Calculated properties

According to TASK, an interstitial H atom near the interface of a SiO2 layer on Si(111) (distance to interface 1 = 3.4 Å, in a-SiO2, CN(O) = 1 at q = +1, CN(Si) = 1 at q = -1) (remark: one site in one model; shallow levels aren't counted; includes a wider rearrangement of the stack; its rebonding leaves an atom further out short of a bond) has a charge state of lowest formation energy with EF at the silicon valence band edge of 1 e and a charge state of lowest formation energy at the Si conduction band minimum of -1 e.

At the HISS level, the N_Si–H complex near the Si(001)/HfO2 interface (2.1 Å beneath the top (001) surface of Si in contact with HfO2, interface 1) (remark: one site in one model; shallow levels aren't counted; includes a wider rearrangement of the stack; its depth differs with its charge) shows a charge state of lowest formation energy with EF at the silicon valence band edge of 2 e and a charge state of lowest formation energy at the Si conduction band minimum of 0.00 e.